{"compound": "wurtzite ZnO", "space_group": "P63mc", "system": "S on O's site next to a vacancy of Zn, charge 0", "method": "r²SCAN", "remark": "such values missed their lab check, which had only other elements", "initial-state Zn 2p binding-energy shift from the perfect crystal (mean over 2 atoms 2.4 Å from the defect's centre) [eV]": 0.66, "initial-state Zn 2p binding-energy shift from the perfect crystal (one atom 3.0 Å from the defect's centre) [eV]": 1.10, "initial-state Zn 2p binding-energy shift from the perfect crystal (one atom 3.1 Å from the defect's centre) [eV]": 0.34, "initial-state Zn 2p binding-energy shift from the perfect crystal (mean over 2 atoms 3.4 Å from the defect's centre) [eV]": -0.32, "initial-state Zn 2p binding-energy shift from the perfect crystal (mean over 2 atoms 3.6 Å from the defect's centre) [eV]": 0.52}
{"compound": "InGaZnO₄ (IGZO)", "space_group": "P2/m", "system": "V_O-Zn_Ga associate, Ga and Zn ordered in rows, charge -1, on the O site with 2 Ga at 1.88 to 2.15 Å and 2 Zn at 1.97 Å", "method": "r²SCAN", "remark": "such values missed their lab check, which had only other elements", "initial-state Zn 2p binding-energy shift from the perfect crystal (one atom 0.8 Å from the defect's centre) [eV]": 0.13, "initial-state Zn 2p binding-energy shift from the perfect crystal (mean over 2 atoms 2.1 Å from the defect's centre) [eV]": 0.41, "initial-state Ga 2p binding-energy shift from the perfect crystal (one atom 2.7 Å from the defect's centre) [eV]": -0.21, "initial-state Ga 2p binding-energy shift from the perfect crystal (mean over 2 atoms 3.4 Å from the defect's centre) [eV]": -0.46, "initial-state Zn 2p binding-energy shift from the perfect crystal (mean over 2 atoms 3.5 Å from the defect's centre) [eV]": -0.40}